Calculated properties

crystal	space group	method	result
Cs₂La₄O₄Te₃	I4/mmm, no. 139	r2SCAN	density 5.94 g/cm³; cohesive energy 5.45 eV/atom
Ni₆Si₂B	P6̄2m, no. 189	r2SCAN	net magnetic moment 0.00 μB per atom